DFT results

According to r2SCAN meta-GGA, GdSb3O9 (space group P21/m) has an electron effective mass at 2° from the normal to the ab plane of 0.38 m_e, an effective mass m_n* for electrons 2° away from the a axis of 0.44 m_e and a m_e* along b of 0.45 m_e. According to r2SCAN meta-GGA, OsMg2CaH8 (space group P-3m1) has an effective mass of electrons in the (001) plane of 0.85 m_e and a m_e* along c of 0.71 m_e. According to r²SCAN+U, Na2MnF5 (space group P21/c) has a m_e* along b of 17 m_e. According to r2SCAN meta-GGA, UMnLi2Se4 (space group P2/m) has a m_e* along b of 2.8 m_e and an electron effective mass along a of 3.1 m_e.